## Cr₄RuV₅ (R-3m)
r2SCAN results
maximum local magnetic moment: 1.73 μB
volume magnetization μ0M: 0.16 T
magnitude of the spin polarization at the Fermi level: 60 %

## dimethyltellurium diiodide (C₂H₆TeI₂) (C2/c)
HSE06 results
calculated Eg^dir: 2.58 eV

## AsCaGeNi₂ (I4mm)
phonons alone in r2SCAN, at 300 K results
mean free path of conduction electrons at 300 K with the r2SCAN meta-GGA: 4.6 nm

## B19 Mg₀.₅Cd₀.₅
r2SCAN results
net magnetization: 0.0 μB/atom

## Hf₂NiSi₂ (C2/m)
r2SCAN results
volume: 15 Å³/atom

## 3R-silver indium oxide
the RPA on formation and cohesion (on r2SCAN's orbitals) results
remark: from fcc In
formation energy from exact exchange plus RPA correlation (EXX+RPA): -1.24 eV per atom

## Na3Au3Sb2 (R-3m)
r2SCAN+rVV10 results
bulk modulus B: 36 GPa

## Co₂Mn₃ (P4₁32)
r2SCAN results
modulus of rigidity: 57 GPa
Young's modulus E: 146 GPa

## Mn₂NZn (Cmcm), double counting: fixed, bands: pbesol, kelvin: 600
PBEsol+DMFT at 600 K with no U on the anions and a fixed double counting, paramagnetic results
DMFT gap in the paramagnetic phase: 0.0 eV
maximum persistent local magnetic moment along one axis in the paramagnetic state (DMFT): 2.63 μB
maximum root-mean-square z component of the instantaneous local moment in DMFT: 3.06 μB

## AgAsO₃ (R-3)
r2SCAN results
ΔEf: -1.0 eV per atom

## LaLuSe2 (R-3m)
r2SCAN results
crystal density: 7.79 g/cm³
atomisation energy per atom: 5.36 eV per atom
electronic DOS g(EF): 0.437 per eV per atom

## Ra3In2O5F2 (I4/mmm), (001) surface
r2SCAN results
ionization potential: 3.3 eV